Crystal  Case  Theory  Remark  Result
V_O near the Al₂O₃/Si(001) interface  Al₂O₃/Si(001) interface 1 (upper Si face), 4.3 Å into the a-Al₂O₃, site coordinated by 3 Al  DFT-r2SCAN  one site in one model; one charge is only metastable; includes a wider rearrangement of the stack; not converged with the cell's size; an unsure charge correction; a lower structure may be missing; the same calculation in HSE06 missed its lab check  Et − Ev (+2/+1), Si 1.68 eV
interstitial H atom close to the interface between SiO₂ and Si(001) (model no. 2)  d = 0.1 Å into Si from interface 2, 2-fold Si coordination for q = +1, 1-fold for q = -1  DFT-HSE06  one site in one model; its depth differs with its charge; this method missed its lab check  Et − Ev (0/-1), Si 1.04 eV; E_CBM(Si) − ε(0/-1) 0.09 eV; ε(0/-1) − E_VBM, a-SiO₂ 4.77 eV; (0/-1) charge transition level below the CBM of amorphous SiO₂ 2.70 eV
interstitial hydrogen near the HfO₂/Si(001) heterointerface  depth 3.7 Å in Si at interface 1 (top (001) Si face against HfO₂), bonded to 2 Si in charge state +1 and to 1 Si in charge state -1  HISS  one site in one model; a metastable level in HSE06; its depth differs with its charge; the same calculation in HSE06 missed its lab check  Et − Ev (0/-1), Si 1.14 eV
interstitial hydrogen near the Si₄O₅N₂/Si(001) heterointerface  Δz = 0.9 Å into Si from interface 2, 1 N bonded in the +1 state, 1 Si in the -1 state  HISS  one site in one model; its depth differs with its charge; the same calculation in HSE06 missed its lab check  Et − Ev (+1/-1), Si 1.25 eV
an O vacancy near the interface of HfO2/SiO2 on Si(001)  0.9 Å into the amorphous SiO2 from interface 4, the lower (001) face of Si against SiO2, at a site bonded to 2 Si  TASK  one site in one model; one charge is only metastable; not converged with the cell's size; the same calculation in HSE06 missed its lab check  Et − Ev (+2/+1), Si -0.08 eV; Et − Ev (+2/0), Si -0.73 eV
Si₂N₂O on (001)-oriented Si  Si dangling bond (backed by three Si, a centre of the Pb family) near the interface, d_int = 0.9 Å (in Si, from interface #1)  TASK  one site in one model; one charge is only metastable; the same calculation in HSE06 failed its lab check  Et − Ev (+1/0), Si -0.10 eV
a Si dangling bond (backed by three Si) near the interface of ZrO2/SiO2 on Si(001)  0.6 Å into the Si from interface 1, the upper (001) face of Si against SiO2  HISS  one site in one model; the same calculation in HSE06 failed its lab check  Et − Ev (+1/0), Si 0.07 eV; Et − Ev (0/-1), Si 1.16 eV
V_N near the Si₃N₄/Si(111) interface  interface 2, depth 2.2 Å into a-Si₃N₄, 3 silicon neighbors  DFT-HSE06  one site in one model; one charge is only metastable; this method missed its lab check  Et − Ev (0/-1), Si -0.42 eV; E_CBM(Si) − ε(0/-1) 1.54 eV; ε(0/-1) − E_VBM, a-Si₃N₄ 0.91 eV; (0/-1) charge transition level below the CBM of amorphous Si₃N₄ 3.54 eV
silicon dangling bond with three silicon back bonds near the interface of Hf₀.₅Zr₀.₅O₂ on SiO₂/Si(001)  interface 4 (lower Si(001) face in contact with SiO₂), 0.7 Å into the Si  DFT-r2SCAN  one site in one model; one charge is only metastable; a lower electronic state wasn't relaxed; the same calculation in HSE06 failed its lab check  Et − Ev (+1/0), Si -0.20 eV